[DFT (r2SCAN)] CoFeRhSe4 in P4122: number of 3d electrons per cobalt atom in filled states = 7.7, cobalt 3d band centre (filled states only, valence band top at zero) = -1.94 eV, number of 3d electrons per iron atom in filled states = 6.5, iron 3d band centre (filled states only, valence band top at zero) = -3.14 eV, number of 4d electrons per rhodium atom in filled states = 8.0, rhodium 4d band centre (filled states only, valence band top at zero) = -2.84 eV
[DFT (r2SCAN)] Cd(SO2)2(AsF6)2 in Fdd2: number of 4d electrons per cadmium atom in filled states = 10, cadmium 4d band centre (filled states only, valence band top at zero) = -5.80 eV, number of 4s electrons per arsenic atom in filled states = 0.6, arsenic 4s band centre (filled states only, valence band top at zero) = -9.39 eV, number of 4p electrons per arsenic atom in filled states = 0.9, arsenic 4p band centre (filled states only, valence band top at zero) = -5.46 eV
[DFT (r2SCAN)] orthorhombic Zn6YCa5 in #65: number of 4d electrons per yttrium atom in filled states = 2.9, band center ε_4d − EF of occupied Y states = -1.54 eV, number of 3d electrons per zinc atom in filled states = 10, band center ε_3d − EF of occupied Zn states = -7.17 eV
[r²SCAN+rVV10] monoclinic SnLa4SiTe2 in #10: number of 5d electrons per lanthanum atom in filled states = 2.0, band center ε_5d − EF of occupied La states = -1.92 eV, number of 4f electrons per lanthanum atom in filled states = 0.1, band center ε_4f − EF of occupied La states = -1.26 eV, number of 5s electrons per tin atom in filled states = 1.3, band center ε_5s − EF of occupied Sn states = -6.35 eV
[DFT (r2SCAN)] Bi2(AsO5)(OH) in Cm: number of 6s electrons per bismuth atom in filled states = 1.8, bismuth 6s band centre (filled states only, valence band top at zero) = -8.29 eV, number of 6p electrons per bismuth atom in filled states = 1.3, bismuth 6p band centre (filled states only, valence band top at zero) = -3.58 eV, number of 1s electrons per hydrogen atom in filled states = 0.3, hydrogen 1s band centre (filled states only, valence band top at zero) = -5.20 eV
[r²SCAN+rVV10] triclinic C10H7BrClNO in #2: number of 2p electrons per nitrogen atom in filled states = 3.5, nitrogen 2p band centre (filled states only, valence band top at zero) = -3.56 eV, number of 4p electrons per bromine atom in filled states = 5.1, bromine 4p band centre (filled states only, valence band top at zero) = -2.16 eV, number of 3p electrons per chlorine atom in filled states = 5.1, chlorine 3p band centre (filled states only, valence band top at zero) = -3.44 eV
[DFT (r2SCAN)] trigonal Sn2Ag2MgSr in #164: number of 4d electrons per silver atom in filled states = 9.8, band center ε_4d − EF of occupied Ag states = -5.29 eV, number of 5s electrons per tin atom in filled states = 1.7, band center ε_5s − EF of occupied Sn states = -7.41 eV, number of 5p electrons per tin atom in filled states = 3.7, band center ε_5p − EF of occupied Sn states = -2.22 eV
[DFT (r2SCAN)] orthorhombic AlPd3Ba3 in #63: number of 5p electrons per barium atom in filled states = 6.0, band center ε_5p − EF of occupied Ba states = -13.95 eV, number of 4d electrons per palladium atom in filled states = 9.6, band center ε_4d − EF of occupied Pd states = -2.83 eV, number of 3p electrons per aluminum atom in filled states = 2.4, band center ε_3p − EF of occupied Al states = -2.14 eV
[DFT (r2SCAN)] TaV5Ga6 in P2/m: number of 5d electrons per tantalum atom in filled states = 4.2, band center ε_5d − EF of occupied Ta states = -2.81 eV, number of 3d electrons per vanadium atom in filled states = 3.9, band center ε_3d − EF of occupied V states = -2.05 eV, number of 4s electrons per gallium atom in filled states = 1.0, band center ε_4s − EF of occupied Ga states = -7.68 eV
[DFT (r2SCAN)] monoclinic Al3Cr2V4C3 in #15: number of 2p electrons per carbon atom in filled states = 3.2, band center ε_2p − EF of occupied C states = -4.72 eV
[DFT (r2SCAN)] trigonal U2PaCs3O9 in #164: number of 5p electrons per cesium atom in filled states = 5.9, cesium 5p band centre (filled states only, valence band top at zero) = -7.49 eV, number of 6d electrons per protactinium atom in filled states = 1.6, protactinium 6d band centre (filled states only, valence band top at zero) = -4.25 eV, number of 5f electrons per protactinium atom in filled states = 1.5, protactinium 5f band centre (filled states only, valence band top at zero) = -2.97 eV
[DFT (r2SCAN)] tetragonal InPd4Sr2Si3 in #115: number of 3p electrons per silicon atom in filled states = 3.0, band center ε_3p − EF of occupied Si states = -3.05 eV
[DFT (r2SCAN)] Sc3GaS2 in Immm: number of 3p electrons per sulfur atom in filled states = 4.7, band center ε_3p − EF of occupied S states = -5.04 eV
[DFT (r2SCAN)] orthorhombic GaDy4SbS9 in #41: number of 5d electrons per dysprosium atom in filled states = 1.8, number of 4s electrons per gallium atom in filled states = 0.9, gallium 4s band centre (filled states only, valence band top at zero) = -7.53 eV, number of 4p electrons per gallium atom in filled states = 1.7, number of 5s electrons per antimony atom in filled states = 1.8, antimony 5s band centre (filled states only, valence band top at zero) = -7.96 eV
[DFT (r2SCAN)] K2HoWO4(PO4) in Ibca: number of 3p electrons per potassium atom in filled states = 6.0, potassium 3p band centre (filled states only, valence band top at zero) = -11.02 eV, number of 5d electrons per holmium atom in filled states = 1.2, holmium 5d band centre (filled states only, valence band top at zero) = -3.05 eV, number of 5d electrons per tungsten atom in filled states = 3.2, tungsten 5d band centre (filled states only, valence band top at zero) = -3.54 eV
[DFT (r2SCAN)] monoclinic ordered Ca2In0.5Al0.5 in #15: number of 5s electrons per indium atom in filled states = 1.6, band center ε_5s − EF of occupied In states = -5.17 eV, number of 5p electrons per indium atom in filled states = 3.8, band center ε_5p − EF of occupied In states = -1.04 eV, number of 3p electrons per aluminum atom in filled states = 3.2, band center ε_3p − EF of occupied Al states = -1.47 eV
[r²SCAN+U] Fr2RbFeF6 in Fm-3m: number of 4p electrons per rubidium atom in filled states = 6.0, rubidium 4p band centre (filled states only, valence band top at zero) = -7.89 eV, number of 3d electrons per iron atom in filled states = 5.5, iron 3d band centre (filled states only, valence band top at zero) = -4.95 eV, number of 2p electrons per fluorine atom in filled states = 5.8, fluorine 2p band centre (filled states only, valence band top at zero) = -1.84 eV
[DFT (r2SCAN)] orthorhombic Au5LaSi2 in #71: number of 3p electrons per silicon atom in filled states = 3.2, band center ε_3p − EF of occupied Si states = -4.08 eV
[DFT (r2SCAN)] rhombohedral Y2La4Ca in #166: number of 5d electrons per lanthanum atom in filled states = 2.4, band center ε_5d − EF of occupied La states = -0.94 eV, number of 4f electrons per lanthanum atom in filled states = 0.1, band center ε_4f − EF of occupied La states = -0.64 eV, number of 4d electrons per yttrium atom in filled states = 1.9, band center ε_4d − EF of occupied Y states = -0.86 eV
[DFT (r2SCAN)] tetragonal InYLa14 in #123: number of 5d electrons per lanthanum atom in filled states = 2.3, band center ε_5d − EF of occupied La states = -0.91 eV, number of 4f electrons per lanthanum atom in filled states = 0.1, band center ε_4f − EF of occupied La states = -0.58 eV, number of 4d electrons per yttrium atom in filled states = 1.8, band center ε_4d − EF of occupied Y states = -0.78 eV
[DFT (r2SCAN)] Zr5Si2Sb2 in Cmce: number of 5p electrons per antimony atom in filled states = 3.6, band center ε_5p − EF of occupied Sb states = -3.37 eV
[DFT (r2SCAN)] hexagonal GaZnCuMg3Y3 in #174: number of 4s electrons per gallium atom in filled states = 1.3, band center ε_4s − EF of occupied Ga states = -6.11 eV, number of 4p electrons per gallium atom in filled states = 3.1, band center ε_4p − EF of occupied Ga states = -1.50 eV
[DFT (r2SCAN)] tetragonal PdNi3Y2Si4 in #115: number of 4d electrons per yttrium atom in filled states = 2.3, band center ε_4d − EF of occupied Y states = -2.88 eV, number of 3d electrons per nickel atom in filled states = 8.9, band center ε_3d − EF of occupied Ni states = -2.44 eV, number of 4d electrons per palladium atom in filled states = 9.2, band center ε_4d − EF of occupied Pd states = -4.29 eV
[DFT (r2SCAN)] tetragonal RuMgLa2Sr in #123: number of 5d electrons per lanthanum atom in filled states = 2.4, band center ε_5d − EF of occupied La states = -1.58 eV, number of 4f electrons per lanthanum atom in filled states = 0.2, band center ε_4f − EF of occupied La states = -1.41 eV, number of 4d electrons per ruthenium atom in filled states = 7.5, band center ε_4d − EF of occupied Ru states = -2.14 eV